First-principles data

- B2 RhAl in Pm-3m: PBEsol density of states within about 0.4 eV of the Fermi level 0.333 states/eV per atom
- In4PbGe3Te4 in #6: rVV10 energy of mixing from InGeTe and InPbTe in the R-3m structure -0.717 meV/atom